DFT results

InAlO3 in R3m, (11-20) surface plane, slab thickness = 11.4 Å by DFT-PBEsol -> electron affinity 4.84 eV
NaSnP in P63mc, (11-20) surface, 3.9 Å film by DFT-PBE -> electron affinity 3.09 eV
W2MoTe2S2Se2, sheet by revTPSS -> electron affinity 3.56 eV
PAsO4 in Pnma, sheet, 2-layer by HSE06@PBE -> electron affinity 3.96 eV
Sc3In2N5 in Immm, (010) surface plane, slab thickness = 6.9 Å by DFT-PBE -> electron affinity 2.79 eV
CdZnSSe in P3m1, (11-20) surface plane, slab thickness = 6.2 Å by DFT-PBE -> electron affinity 3.95 eV
AlSb in F-43m, (110) surface plane, slab thickness = 6.6 Å by SCAN -> electron affinity 4.90 eV [measured: electron affinity 3.65 eV (single crystal, (110) face, photoelectric threshold minus gap)]
rhombohedral Al4C3, (11-20) surface plane, slab thickness = 6.7 Å by DFT-PBE -> electron affinity 3.29 eV
Sb2Te3 in Pnma, sheet, 1 layer by PBE+D3(BJ) -> electron affinity 4.01 eV
Tl2ClBr in R-3m, (11-20) surface plane, slab thickness = 6.8 Å by DFT-HSE06 -> electron affinity 3.12 eV
monoclinic HfO2 in P21/c, (010) surface, 5.2 Å film by DFT-PBE -> electron affinity 1.99 eV [measured: HfO2 (phase not stated): electron affinity 2.5 eV]
Ga6P3Sb2As in C2, (100) surface, 18.4 Å film by HSE06@PBE -> electron affinity 3.87 eV